Calculated properties

With PBEsol, we obtain for the aluminum indium gallium nitride Al4In7GaN12 (P3m1, trigonal) a density ρ of 5.942 g/cc, an average nearest-neighbour interatomic distance of 1.997 Å, a length of lattice vector a of 6.695 Å, a unit-cell edge length c of 8.275 Å and an average distance from the In site to its 4 nearest neighbors of 2.126 Å.
With PBE, we obtain for LaLu3S4 (Pm-3m) a density ρ of 7.762 g/cc, an average nearest-neighbour interatomic distance of 2.767 Å, a length of lattice vector a of 5.534 Å and an average distance from the La site to its 6 nearest neighbors of 2.767 Å.
Calculations on the barium lead tin oxide Ba2PbSnO6 (P4/mmm, tetragonal) with PBE yield a density ρ of 7.403 g/cc, an average nearest-neighbour interatomic distance of 2.286 Å, a length of lattice vector a of 6.046 Å, a unit-cell edge length c of 4.274 Å and an average distance from the Pb site to its 6 nearest neighbors of 2.175 Å.
Calculations on BAlN2 (P3m1, trigonal) with PBEsol yield a density ρ of 3.327 g/cc, an average nearest-neighbour interatomic distance of 1.641 Å, a length of lattice vector a of 2.851 Å, a unit-cell edge length c of 4.665 Å and an average distance from the B site to its 4 nearest neighbors of 1.676 Å.
Calculations on neodymium monosulfide (NdS) (Fm-3m, cubic) (+2.4% uniaxial strain along [001]) with PBE yield a density ρ of 5.931 g/cc, an average nearest-neighbour interatomic distance of 2.887 Å, a shortest bond length from Nd to its first coordination sphere of 2.887 Å, a maximum distance from Nd to its first-shell neighbors of 2.961 Å and an average lateral strain of -0.153 %. In experiments on unstrained NdS (cubic, Fm-3m), the density is 6.24 g/cm³.
With PBE, we obtain for the aluminum indium oxide AlInO3 (P6_3/mmc, hexagonal) a density ρ of 5.603 g/cc, an average nearest-neighbour interatomic distance of 1.958 Å, a length of lattice vector a of 3.286 Å, a unit-cell edge length c of 12.03 Å and an average distance from the Al site to its 5 nearest neighbors of 1.898 Å.
Calculations on rock-salt germanium carbide (Fm-3m, cubic) with r2SCAN+D3(BJ) yield a density ρ of 6.928 g/cc, an average nearest-neighbour interatomic distance of 2.165 Å, a length of lattice vector a of 4.329 Å and a shortest Ge nearest-neighbor distance of 2.165 Å.
Calculations on CuPdSn intermetallic (I4/mmm, tetragonal) with PBE yield a density ρ of 9.295 g/cc, an average nearest-neighbour interatomic distance of 2.684 Å, a length of lattice vector a of 3.878 Å, a unit-cell edge length c of 13.72 Å and an average distance from the Pd site to its 9 nearest neighbors of 2.720 Å.
Calculations on PdAgAl4 intermetallic (P4/mmm, tetragonal) with PBE yield a density ρ of 4.811 g/cc, an average nearest-neighbour interatomic distance of 2.596 Å, a length of lattice vector a of 4.281 Å, a unit-cell edge length c of 6.068 Å and an average distance from the Ag site to its 8 nearest neighbors of 2.667 Å.
Calculations on ZnMgGa2Ge2 (P3m1) with PBEsol yield a density ρ of 5.584 g/cc, an average nearest-neighbour interatomic distance of 2.679 Å, a length of lattice vector a of 4.397 Å, a unit-cell edge length c of 6.648 Å and an average distance from the Zn site to its 14 nearest neighbors of 3.075 Å.
With rev-vdW-DF2, we obtain for ScGe2SbSe5 (P3m1, trigonal) a density ρ of 5.432 g/cc, an average nearest-neighbour interatomic distance of 2.736 Å, a length of lattice vector a of 3.954 Å, a unit-cell edge length c of 15.96 Å and an average first-shell bond length around the Se site of 2.820 Å.
With PBEsol, we obtain for the molybdenum palladium nickel silicide Mo2Pd2NiSi4 (P3m1, trigonal) a density ρ of 6.928 g/cc, an average nearest-neighbour interatomic distance of 2.388 Å, a length of lattice vector a of 3.869 Å, a unit-cell edge length c of 10.64 Å and an average distance from the Pd site to its 8 nearest neighbors of 2.515 Å.